First-principles data

ωB97M-V//ωB97X-D3(BJ) gives electron attachment to an isolated Si(SiCl3)Cl2 molecule with dissociation into neutral SiCl2 and the SiCl3⁻ anion (remark: not checked against measurements) a reaction threshold energy from thermochemistry at 0 K of -1.61 eV.